Simulation summary

Ru2DyP2 (I4/mmm, No. 139)
functional: r2SCAN
bulk modulus B_0: 178 GPa

Ag3SrAs2 (C2/m, No. 12)
functional: r2SCAN
bulk modulus B_0: 66 GPa

V4PbO9 (P4/n, No. 85)
functional: r2SCAN+U
bulk modulus B_0: 50 GPa

Pd2Zr4N (Fd-3m, No. 227), (311) surface
functional: r2SCAN
surface energy σ: 2.1 J/m²

InHo2Se (Cmcm, No. 63), (101) surface
functional: r2SCAN
surface energy σ: 0.8 J/m²

Al4W11 (P-1, No. 2), (-221) surface
functional: r2SCAN
surface energy σ: 2.8 J/m²

In2MnZn4Te8 (I-4m2, No. 119)
functional: r2SCAN+rVV10
maximum on-site magnetic moment: 4.34 μ_B
magnetization: 0.00 T
energy of the lowest non-ferromagnetic order relative to the ferromagnetic state: -13 meV per magnetic atom

Rh3Y (P6_3/mmc, No. 194), (10-10) surface
functional: r2SCAN
r2SCAN E_ads(H2, molecular): -0.17 eV

ReWHf (Imma, No. 74), (110) surface
functional: r2SCAN
surface energy σ: 3.3 J/m²

ZnBaOTe (P6_3mc, No. 186), (21-30) surface
functional: r2SCAN+rVV10
surface energy σ: 0.6 J/m²

W16IrSc15N48 (P1, No. 1)
functional: r2SCAN
bulk modulus B_0: 197 GPa

Co5Fe2 (C2/m, No. 12)
functional: r2SCAN
volume per atom: 11 A^3/atom

Sc6Ca2SrO12 (P-3, No. 147)
functional: HSE06
calculated minimum vertical gap between the valence and conduction bands: 4.61 eV

ZrCu4Ag (F-43m)
functional: PBEsol
density: 9.20 g/cm^3
energy above the lowest-energy combination of other phases: -39 meV per atom
total DOS at the Fermi energy: 0.67 per eV per atom

half-Heusler MgNiSb (F-43m), (110) surface, no spin
functional: r2SCAN
E_vac − E_F: 4.3 eV

HgBaO2 (R-3m, No. 166)
functional: HSE06
calculated minimum vertical gap between the valence and conduction bands: 4.01 eV